First-principles data

r²SCAN gives Pt2AgAu in P4mm an electrons per atom (filled shells, Pt 5d) of 9.1, a band centre from the Fermi level (filled shells, Pt 5d) of -2.86 eV, an electrons per atom (filled shells, Ag 4d) of 9.8, a band centre from the Fermi level (filled shells, Ag 4d) of -4.38 eV, an electrons per atom (filled shells, Au 5d) of 9.7 and a band centre from the Fermi level (filled shells, Au 5d) of -4.22 eV.